DFT results

PBE+D3(BJ) predicts that Mo3VS7Se (Cm) (+2.25% shear strain between [001] and [010]) has a strain energy per atom of 2.189 meV atom⁻¹ and a stress in shear of 1.810 GPa.
PET-OMAD-S (machine-learned potential) predicts that NiSi2 (Fm-3m) (-1.5% uniaxial strain along [001]) has a strain energy per atom of 1.134 meV atom⁻¹ and a uniaxial stress (tension positive) of -1.887 GPa.
PET-OMat-S (machine-learned potential) gives Pb3Sn3S5Se (Cm) (biaxially strained by -4.5% in the (001) plane, cell otherwise fixed) (remark: doubtful: the cells may differ in a second way, such as a distortion that only some of them made, so their differences needn't come from the stated change) a strain energy per atom of 45.80 meV atom⁻¹.
bond-order (force field) gives ordered CdSe0.5Te0.5 (Cm) ((001)-plane biaxial strain: +1%) a strain energy per atom of 1.550 meV atom⁻¹ and a mean in-plane stress (negative in compression) of 0.755 GPa.
PET-OMat-S (machine-learned potential) predicts that MgCd5S6 (P31m) (ε_[0001] = +2%, uniaxial) has a strain energy per atom of 1.940 meV atom⁻¹ and a uniaxial stress (tension positive) of 1.255 GPa.
SevenNet-l3i5+D3(BJ) (machine-learned potential) predicts that ordered W0.5Mo0.5SSe (P3m1) (applied [11-20]–[0001] shear of +2.4%) has a strain energy per atom of 0.291 meV atom⁻¹ and a stress in shear of 0.199 GPa.
AM05 gives PbSi3C4 (P3m1) (ε_[11-20] = +0.75%, uniaxial) a strain energy per atom of 0.735 meV atom⁻¹ and a uniaxial stress (tension positive) of 2.527 GPa.
PET-OMat-S (machine-learned potential) predicts that CoPt2Ni (P3m1) ((0001)-plane biaxial strain: +1.5%) has a strain energy per atom of 7.030 meV atom⁻¹ and a mean in-plane stress (negative in compression) of 5.305 GPa.
DFT-LDA gives rocksalt sodium hydride (biaxially strained by +1% in the (001) plane, cell otherwise fixed) a strain energy per atom of 0.688 meV atom⁻¹ and a mean in-plane stress (negative in compression) of 0.765 GPa.
SevenNet-l3i5 (machine-learned potential) predicts that Mg7La (P4/mmm) ((001)-plane biaxial strain: -2%) has a strain energy per atom of 1.063 meV atom⁻¹ and a mean in-plane stress (negative in compression) of -0.344 GPa.
PET-OMAD-S+D3(BJ) (machine-learned potential) gives MgZn2S3 (P3m1) (biaxially strained by +3% in the (0001) plane, cell otherwise fixed) a strain energy per atom of 17.68 meV atom⁻¹ and a mean in-plane stress (negative in compression) of 4.502 GPa.
PET-MAD-S 1.6 (machine-learned potential) predicts that ordered Hf0.5Zr0.5C (R-3m) ((0001)-plane biaxial strain: +2%) has a strain energy per atom of 14.37 meV atom⁻¹ and a mean in-plane stress (negative in compression) of 8.811 GPa.
GGA-PBEsol predicts that Hf3WO8 (Pmmm) ((001)-plane biaxial strain: +3%) has a strain energy per atom of 23.35 meV atom⁻¹ and a mean in-plane stress (negative in compression) of 11.38 GPa.
GGA-PBEsol gives SiGe (Pmma) (-2% biaxial strain in the (010) plane) a strain energy per atom of 9.975 meV atom⁻¹ and a mean in-plane stress (negative in compression) of -3.767 GPa.
GGA-PBE predicts that Li4In3GaSe8 (R3m) (-0.5% biaxial strain in the (0001) plane) has a strain energy per atom of 0.381 meV atom⁻¹ and a mean in-plane stress (negative in compression) of -0.383 GPa.
PET-OMAD-S (machine-learned potential) predicts that YSc2In3N6 (C2/m) (+1.6% uniaxial strain along [010], other dimensions held) has a strain energy per atom of 3.017 meV atom⁻¹ and a uniaxial stress (tension positive) of 4.609 GPa.